Calculated properties

ordered W0.5Mo0.5Se2, isolated sheet by PBE -> lowest optical phonon at the zone centre (negative if imaginary) 100.2 cm⁻¹
corundum-type indium oxide (R-3c), +1% biaxial strain in the (10-10) plane by PBE -> energy relative to the unstrained cell 1.620 meV/atom, mean in-plane stress, positive in tension 2.164 GPa